Simulation summary

Compound; Symmetry; Functional; Result
manganese metasilicate; C2/c; r²SCAN+U; magnetic moment 0.0 μB/atom
Li2RhGa(331) surface; F-43m; r²SCAN; specific surface energy 1.1 J/m2